Computed values

## Ca4 S1 Se1 Te2 in #10, at T = 600 K
r2SCAN+rVV10 results
median mean free path of heat-carrying phonons: 32 nm
median phonon group velocity (heat-carrying modes): 2.4 km s⁻¹
median heat-carrier lifetime: 12 ps

## La2 O2 S1 in #194, at T = 300 K
r2SCAN meta-GGA results
median mean free path of heat-carrying phonons: 65 nm
median phonon group velocity (heat-carrying modes): 2.7 km s⁻¹
median heat-carrier lifetime: 22 ps

## Ag1 Cr4 Mn1 S8 in #216, at T = 600 K
r2SCAN meta-GGA results
median mean free path of heat-carrying phonons: 53 nm
median phonon group velocity (heat-carrying modes): 2.5 km s⁻¹
median heat-carrier lifetime: 20 ps

## alpha-Y2Si2O7 in #2, at T = 300 K
r2SCAN meta-GGA results
median mean free path of heat-carrying phonons: 8.5 nm
median phonon group velocity (heat-carrying modes): 2.7 km s⁻¹
median heat-carrier lifetime: 2.9 ps

## Al1 Cr3 Mn2 Se8 in #166, at T = 600 K
r2SCAN meta-GGA results
median mean free path of heat-carrying phonons: 48 nm
median phonon group velocity (heat-carrying modes): 2.4 km s⁻¹
median heat-carrier lifetime: 17 ps

## olivine-type Mg2GeSe4, at T = 600 K
r2SCAN meta-GGA results
median mean free path of heat-carrying phonons: 18 nm
median phonon group velocity (heat-carrying modes): 2.2 km s⁻¹
median heat-carrier lifetime: 7.0 ps

## Bi1 F7 Ge1 in #4, at T = 300 K
r2SCAN meta-GGA results
median mean free path of heat-carrying phonons: 7.5 nm
median phonon group velocity (heat-carrying modes): 2.1 km s⁻¹
median heat-carrier lifetime: 3.5 ps

## In3AlSb4 in I-42m, at 300 K
r2SCAN+rVV10 results
median mean free path of heat-carrying phonons: 310 nm
median phonon group velocity (heat-carrying modes): 2.0 km s⁻¹
median heat-carrier lifetime: 180 ps